DFT results

* Ti2Co4GaAl (I-4m2): PBEsol+DMFT calculated band gap 0.00 eV